| crystal | symmetry | case | method | remark | result |
|---|---|---|---|---|---|
| m-HfO₂ | - | Te dopant on an O site (TeO), O site type: 4 × Hf at mean 2.20 Å, spin polarization 1 μB at q = +5 and 0 μB at q = +4, metastable minimum used for q = +5 | DD-r2SCAN | it has rearranged away from the named sites; one charge is never the lowest (negative U); an unsure charge correction; the host also self-traps holes; such values missed their lab check | vertical PL energy, valence band hole captured by the defect at q = +4 0.17 eV; vertical absorption energy for exciting a valence band electron to the defect at charge +5 2.30 eV |
| the aqueous equilibrium [Al(C6H6O7)(H2O)3]⁺ ⇌ [Al(C6H5O7)(H2O)3] + H⁺ | - | ligand, in any protonation state: citrate | PBE0-D3(BJ)/SMD//B3LYP-D4 with 12 explicit outer waters | the same calculation in ωB97M-V/SMD missed its lab check; the method's mean absolute error on like measurements is 2.2 log units | dissociation constant (pKa, 25 °C) 2.2 |
| gas-phase dissociative ionization e⁻ + CuCp(OH2) → Cu(OH2)⁺ + Cp + 2 e⁻ | - | - | r2SCAN-D4//ωB97X-D3(BJ) | not checked against measurements | thermodynamic energy threshold E_thr at 0 K 9.51 eV |
| amorphous InZnO_x (In/Zn = 5/1) | - | O atom (neighbours In at 2.08 Å (which has 4 O), In at 2.12 Å (6 O), Zn at 2.24 Å (5 O), In at 2.25 Å (6 O); 2.97 Å from the defect) at an O vacancy (charge +1; the missing O was bonded to 3 In; nearest metals In at 1.8 Å, In at 2.0 Å, In at 2.2 Å, In at 3.6 Å and In at 3.6 Å) | r2SCAN | a learned potential made the glass; this form is never the stable one in HSE06 | Ns↑ − Ns↓ in the atom's PAW sphere 0.003 electrons; p-electron spin moment of the atom within its PAW sphere 0.058 electrons |
| CoAl | No. 221 | suspended 0.45 nm diameter [100]-oriented nanowire, 4-atom Al₂Co₂ repeat unit | PBEsol | - | maximum atomic magnetic moment 0.66 μB; algebraically smallest magnetic moment on any atom (largest moment defined as positive) -0.03 μB; net magnetic moment per 4-atom cell (sum of atomic moments) 1.26 μB |
| Ge-Si bond-breaking step in wet etching of SiGe (modeled by the GeH(GeH₃)₂-SiH₃ cluster) by liquid water | - | microsolvated by 3 additional waters, in pure water, direct adduct-free channel, not the lowest channel located | ωB97M-V/SMD//B3LYP-D4 | this method missed its lab check; ωB97M-V's barriers for Ge and SiGe are far above those from measured etch rates | free energy of activation ΔG_act (25 °C, max. rise from reactants or any prior minimum) 202.4 kJ mol⁻¹ |
| a Si dangling bond (backed by three O) near the interface of SiO2 on Si(111) | - | 4.8 Å into the amorphous SiO2 from interface 2 | HISS | one site in one model; shallow levels aren't counted | charge state of lowest formation energy with EF at the silicon valence band edge 1 e; stable charge state with the Fermi level at the conduction band minimum of Si 0.00 e |
| gaseous Ni(EtCp)F | - | name: (ethylcyclopentadienyl)fluoronickel | B2GP-PLYP-D3(BJ)//ωB97X-D3(BJ) | not checked against measurements | vertical ionization energy 8.64 eV; IP_ad 8.36 eV |